{"compound": "Cr2TiW2N5", "space_group": "P3m1", "system": "+2% biaxial strain in the (0001) plane, other dimensions held", "method": "HSE06 hybrid DFT", "remark": "doubtful", "theoretical band gap [eV]": 0.0}
{"compound": "SnCl3Br", "space_group": "Pmn2_1, orthorhombic", "method": "r2SCAN+D3(BJ)", "theoretical band gap [eV]": 3.3}
{"compound": "Cd3Hg3SSe5", "space_group": "Cm, monoclinic", "method": "HSE06 hybrid DFT", "energy of formation [eV per atom]": -0.5}
{"compound": "strontium magnesium phosphide SrMg5P4", "space_group": "P-3m1, trigonal", "method": "MACE-MPA-0 (machine-learned potential)", "elastic constant C44 [GPa]": 28.37, "Poisson's ratio (Hill average)": 0.321, "longitudinal speed of sound in a polycrystal [km/s]": 6.001, "transverse speed of sound in a polycrystal [km/s]": 3.079, "elastic Debye temperature [K]": 370.2}
{"compound": "TiVO4", "space_group": "Pmc21", "system": "+1.5% biaxial strain in the (001) plane, other dimensions held", "method": "HSE03", "net moment [μB per atom]": 0.2}
{"compound": "C4H8Cl2N8Zn", "space_group": "P2_1/c, monoclinic", "system": "1.5 GPa", "method": "DFT-LDA", "remark": "doubtful", "hole mass (harmonic mean over directions) [m_e]": 7.180}
{"compound": "Ni8B3C", "space_group": "P422", "system": "+2.4% biaxial strain in the (110) plane", "method": "r2SCAN meta-GGA", "volume [Å³ per atom]": 9}
{"compound": "indium zinc iodide InZnI3", "space_group": "C2/m, monoclinic", "method": "r2SCAN+rVV10", "onset of strong absorption (10 per μm) [eV]": 3.367, "reflectance at 589 nm [%]": 18.14, "refractive index at 589 nm": 2.484, "extinction coefficient at 589 nm": 0.000, "refractive index at 193 nm": 1.591, "extinction coefficient at 193 nm": 1.290}
{"compound": "Mn2Zr2CSn2", "space_group": "I4/mmm, tetragonal", "method": "SevenNet-l3i5 (machine-learned potential)", "remark": "doubtful: the cell is unstable against strain in DFT", "shear modulus (Hill average) [GPa]": 35.77, "Young's modulus (Hill average) [GPa]": 98.77, "elastic constant C11 [GPa]": 168.6, "elastic constant C12 [GPa]": 123.9, "elastic constant C13 [GPa]": 108.7, "elastic constant C33 [GPa]": 228.6}
{"compound": "Cd3MnS3Se", "space_group": "Amm2, orthorhombic", "system": "(001) biaxial strain, ε∥ = +2%, ε⊥ = 0", "method": "GGA-PBEsol", "mean distance to the nearest neighbour [Å]": 2.514, "shortest distance from S to its first shell of neighbours [Å]": 2.442, "longest distance from S to its first shell of neighbours [Å]": 2.579}
{"compound": "Sc8AsP5Se2", "space_group": "Immm, orthorhombic", "system": "in the unit cell of Sc8AsP5S2", "method": "r2SCAN meta-GGA", "mean distance to the nearest neighbour [Å]": 2.628, "mean distance from the Se site to its 6 nearest neighbours [Å]": 2.702}
{"compound": "Ti3Ru intermetallic", "space_group": "Fm-3m, cubic", "system": "10 GPa", "method": "r2SCAN meta-GGA", "volume [Å³ per atom]": 15}
{"compound": "KMg4PAs2", "space_group": "P4/mmm, tetragonal", "system": "1 GPa", "method": "QSGW", "theoretical smallest direct gap [eV]": 2.126}
{"compound": "C4H20Cl6Ir2O6", "space_group": "P-1, triclinic", "system": "2 GPa", "method": "r2SCAN+D3(BJ)", "theoretical band gap [eV]": 2.5}
{"compound": "magnesium mercury zinc selenide MgHg2ZnSe4", "space_group": "Fmm2, orthorhombic", "method": "GGA-PBEsol", "volume [Å³ per atom]": 26}
{"compound": "cadmium titanium oxide Cd6TiO8", "space_group": "Fm-3m, cubic", "system": "2 GPa", "method": "r2SCAN meta-GGA", "theoretical smallest direct gap [eV]": 0.807}